- wurtzite zinc(II) oxide [P63mc], N(O)–In(Zn) complex, charge 0, C3v symmetry, atom: the defect's N, with 3 Zn and 1 In as neighbours: r2SCAN meta-GGA ω_E (stiffest axis, all other atoms clamped) 614 cm^-1, Einstein wavenumber along the intermediate principal axis (all other atoms fixed) 589 cm^-1, single-atom vibrational frequency in the softest direction with all other atoms frozen 582 cm^-1
- atomic O surface species on the Al-terminated (10-11) face of Ni2Al3: RPBE//rev-vdW-DF2 (remark: the same calculation in rev-vdW-DF2 missed its lab check) formation energy relative to H2O(g) and H2(g) -1.77 eV
- the aqueous cleavage of the Si-O bond of Si(OSiH3)2(OH)-OSiH3 (a cluster model of SiO2) by H3PO4 with H3O⁺, 3 further explicit waters, etchant at 1 mol/L, its parts already together, an alternative to the lowest path found, associative path: r2SCAN-D4/SMD//B3LYP-D4 (remark: this method missed its lab check) ΔG‡ at 25 °C (maximum rise in G from the reactants or any prior minimum) 79.9 kJ mol⁻¹
- Sn5Li2 [P4/mbm], structure optimized with r2SCAN: r2SCAN meta-GGA Fermi velocity averaged over the Fermi surface 12.4 ×10⁵ m/s
- Ti(NMe2)4 adsorbed on bare Cu2O(111), not dissociated, surface concentration 0.81E14 cm-2: r2SCAN+rVV10 (remark: partly dissociated, with a bond stretched by over 18%) energy cost of deforming the surface to its adsorbed geometry 1.12 eV, adsorbate distortion energy 3.26 eV, ΔE_int of the deformed adsorbate and slab -7.79 eV, nonlocal dispersion contribution to the adsorption energy -1.05 eV
- Zn_5 adsorbed on pristine rutile TiO2(110), lowest-energy structure found, unreacted with the surface: r2SCAN+rVV10 (remark: this method missed its lab check; depends on the slab's thickness; the flat form isn't level) energy released per atom when isolated adatoms aggregate into the cluster (positive if exothermic) 0.64 eV, detachment energy of one atom to an isolated adatom 0.35 eV, ΔE per atom relative to bulk metal 0.65 eV, per-atom atomisation energy of the adsorbed cluster into gas-phase atoms, leaving the clean slab 1.03 eV, energy to split into supported clusters of 3 and 2 atoms 0.03 eV
- the reaction H2O2* → OOH* + H* on Ir(111) precovered with 1.9 (EtCp) per nm², 1.61 nm² cell: r2SCAN+rVV10//rev-vdW-DF2 (remark: the same calculation in rev-vdW-DF2 missed its lab check on clean surfaces' barriers; it binds differently on the clean surface; the clean surface's cell may differ in width) TS energy shift, covered minus clean surface, gas-referenced -0.27 eV
- hafnon (hafnium orthosilicate), N(O), total magnetization (μB): 0 for q = +1, 1 for q = 0: HSE06 hybrid DFT (remark: one charge is never the lowest (negative U); the same atoms are lower as another defect; the spin is unsure) (0/+1) charge transition level above the VBM 1.40 eV, (0/+1) charge transition level below the CBM 5.84 eV
- gaseous Zr(tBu)(OMe)3, name: (tert-butyl)trimethoxozirconium: binary-encounter-Bethe (BEB) theory on G0W0 levels//ωB97X-D3(BJ) (remark: not checked against measurements) total electron-impact ionization cross section Q_ion(50 eV) 30.4 Å², total electron-impact ionization cross section Q_ion(70 eV) 32.3 Å², total electron-impact ionization cross section Q_ion(100 eV) 31.6 Å², total electron-impact ionization cross section Q_ion(200 eV) 25.3 Å², total electron-impact ionization cross section Q_ion(500 eV) 15.0 Å², total electron-impact ionization cross section Q_ion(1000 eV) 9.11 Å²
- polar orthorhombic hafnia [Pca21], Ta(Hf)–N(O) complex, charge +1, spin 1/2, on the O site with 3 Hf at a mean 2.10 Å, about C1 symmetry, nucleus: Hf with 6 O at 2.03 to 2.24 Å and 1 N at 2.26 Å, 2.26 Å from the atom with the most spin: r2SCAN on HSE06 geometries (remark: the electron may be partly the host's own) spin-up minus spin-down electron count in the atom's Voronoi cell -0.007 electrons
- gaseous W(tBu)Cl5, name: (tert-butyl)pentachlorotungsten: binary-encounter-Bethe (BEB) theory on G0W0 levels//ωB97X-D3(BJ) (remark: not checked against measurements) total electron-impact ionization cross section Q_ion(70 eV) 34.5 Å², total electron-impact ionization cross section Q_ion(100 eV) 33.1 Å², total electron-impact ionization cross section Q_ion(200 eV) 25.6 Å², total electron-impact ionization cross section Q_ion(500 eV) 14.7 Å², total electron-impact ionization cross section Q_ion(1000 eV) 8.83 Å²
- an O vacancy near the interface of GeO2 on Ge(001), 2.7 Å into the amorphous GeO2 from interface 1, at a site bonded to 2 Ge: TASK (remark: one site in one model; includes a wider rearrangement of the stack; the carrier is trapped on other atoms nearby; its rebonding leaves an atom further out short of a bond; not converged with the cell's size; a charge may be bound only by the small cell; the same calculation in HSE06 missed its lab check) effective electron correlation energy, U_eff, of the defect in charge state -1 -0.70 eV
- aqueous-phase rupture of the Si–Ge linkage in SiH(OH)2-GeH3, a cluster mimicking SiGe, by HF2⁻ in the presence of NH4⁺, associative route in 1 M pre-associated etchant with 3 extra explicit solvent waters: r2SCAN-D4/SMD//B3LYP-D4 (remark: this method missed its lab check; ωB97M-V's barriers for Ge and SiGe are far above those from measured etch rates) ΔG‡ at 25 °C (maximum rise in G from the reactants or any prior minimum) 46.0 kJ mol⁻¹, log₁₀(k_TST/s⁻¹) per bond (25 °C, [preassociated etchant] = 1 M) 4.7
- gaseous TaHF4, name: tetrafluorohydridotantalum: G0W0@ωB97X-D3(BJ)//ωB97X-D3(BJ) (remark: not checked against measurements) E_B of occupied level 7 (numbered from the HOMO, degenerate levels grouped) 17.3 eV, E_B of occupied level 8 (numbered from the HOMO, degenerate levels grouped) 17.6 eV, E_B of occupied level 9 (numbered from the HOMO, degenerate levels grouped) 17.7 eV, E_B of occupied level 10 (numbered from the HOMO, degenerate levels grouped) 18.1 eV, E_B of occupied level 11 (numbered from the HOMO, degenerate levels grouped) 36.3 eV, E_B of occupied level 12 (numbered from the HOMO, degenerate levels grouped) 37.3 eV
- α-gallium(III) nitride, Vac(Ga)–Mn(Ga) complex, charge +2, spin 5/2, about Cs symmetry, nucleus: Ga with 4 N at 1.93 to 1.95 Å, 5.17 Å from the atom with the most spin: HSE06 hybrid DFT (remark: a state with opposed spins is lower; the ground state is unsure) e²qQ/h for ⁶⁹Ga 11.1 MHz, η_EFG 0.27, spin-up minus spin-down electron count in the atom's Voronoi cell -0.004 electrons, N_s↑ − N_s↓ in the atom's PAW sphere -0.006 electrons, net p-electron spin within the atom's projector augmented-wave sphere -0.011 electrons, d-projected spin magnetization within the atom's PAW sphere 0.009 electrons
- SiH3N(CH3)2(ads) → N(CH3)2(ads) + SiH3(ads) on NbSi2(10-12) (Si termination, F precoverage 16.3 nm⁻²), A = 1.53 nm²: r2SCAN+rVV10//rev-vdW-DF2 (remark: the same calculation in rev-vdW-DF2 missed its lab check on clean surfaces' barriers; the layer has a lower arrangement that the search missed; a structure isn't fully relaxed; the surface itself rearranges; the layer rearranges into a higher form than its reference, and a lower one may exist; may include a further rebuilding of the surface; the barrier may be too low, as DFT didn't follow the whole path) transition-state energy referenced to the vapour-phase reactant 1.53 eV
- Cl-terminated Si(100)-(2×1) with 6.8 Cl per nm² replaced by F, one impact of a neutral 25 eV Ar atom, incident at 0° to the surface normal, trajectory 1.31 Å and 0.63 Å from two Si atoms at 2.5 Å and 3.8 Å below the top respectively, 0 K slab, depth zero at the host's highest atom and increasing inward: r2SCAN molecular dynamics (remark: one trajectory, not a mean) instantaneous penetration depth of the projectile at 541.1 fs 3.21 Å
- platinum [Fm-3m], [11-2]-oriented open step edge on the (111) face, stepped (465) face without reconstruction, monolayer steps, 13.8 Å terrace width, mean of the 9-coordinate Pt atoms counting bonds up to 3.32 Å: DFT (PBEsol) displacement Δz from the ideal bulk site along the outward normal of the vicinal surface -0.01 Å, average change from bulk in the lengths of bonds to neighboring atoms -0.6 %, ε_d − E_F (occupied states only) -2.78 eV
- InGaZnO4 (amorphous, low density, 5.24 g/cm³), In atom (neighbours O at 2.05, 2.10, 2.21, 2.24, 2.25 and 2.50 Å; nearest metal Ga at 3.08 Å; 5.94 Å from the defect) at an O vacancy with one H 2.5 Å away (charge 0; as H on metal; the missing O was bonded to 1 In, 1 Ga and 1 Zn; the metals nearest to the vacant site are In at 2.0 Å, Zn at 2.2 Å, In at 2.6 Å, Ga at 3.1 Å and Zn at 3.1 Å): LAK on r2SCAN geometries (remark: a learned potential made the glass; this form is never the stable one in HSE06) N_s↑ − N_s↓ in the atom's PAW sphere 0.001 electrons, α minus β p-electron population in the atom's PAW sphere 0.000 electrons, d spin density integrated over the atom's PAW sphere 0.000 electrons
- clean (0001)-oriented α-Al2O3 surface, surface Al atom (bonded to 3 O, and to C of the adsorbate; 0.3 Å above the adsorbate-free surface's top heavy atom) beside intact adsorbed BMe3, areal coverage of 0.73 per square nanometer: r2SCAN ΔSCF on r2SCAN+rVV10 geometries (remark: its lab check passed, but had no case like this; its calibration, in a metal, may not carry over) Al 2p3/2 core ionization energy (relative to the vacuum level of the surface with no adsorbate, calibrated using one experimental peak) 79.05 eV
- N vacancy with added S near the interface of Si3N4 on the polar faces of GaN, Ga-face GaN(0001)/Si3N4, interface no. 1, 1.4 Å on the GaN side: HISS (remark: one site in one model; one charge is only metastable; the same calculation in HSE06 missed its lab check) Fermi level position above the GaN VBM where the stable charge state changes between +1 and -1 4.37 eV
- amorphous 2:3:1 indium-gallium-zinc oxide, O atom (neighbours Ga at 1.96 Å (which has 5 O), Zn at 2.06 Å (5 O), In at 2.11 Å (5 O), In at 2.32 Å (5 O); 2.42 Å from the defect) at an O vacancy (charge +2; the missing O was bonded to 2 In, 1 Ga and 1 Zn; nearest metals In at 2.1 Å, Ga at 2.2 Å, In at 2.3 Å, Zn at 2.6 Å and In at 3.2 Å): r2SCAN with a full core hole (remark: such values missed their lab check; a learned potential made the glass) O K-edge NEXAFS onset shift referenced to the same atom without the defect -0.09 eV, O K-edge absorption centroid shift relative to the same atom without the defect -0.30 eV
- reaction RuCl2(CO)3(g) + Al(CH3)3(g) → RuAl(s) + 1/2 C2H6(g) + 2 CH3Cl(g) + 3 CO(g): ωB97M(2) with measured sublimation enthalpies and rev-vdW-DF2's formation energy of the solid (remark: the same calculation in ωB97M-V missed its lab check) reaction enthalpy at 298 K 0.46 eV
- β-Si3N4(0001) (NH2: 6.0 nm⁻², NH: 6.0 nm⁻²), etch step (*N)2(*NH)SiBr + HF(g) + H2O(g) → (*N)2SiBrF···*NH2 + H2O(g) (HF adding across the Si-N back bond (to *NH), with H2O as the proton's relay), in-plane cell area of 1.50 nm²: HSE06-D3(BJ)//r2SCAN+rVV10 with a CCSD(T) cluster correction (remark: not checked against measurements; a proton is already shared or passed in the adsorbed state) total adsorption energy of the two co-adsorbed reactants (negative for exothermic adsorption) -1.17 eV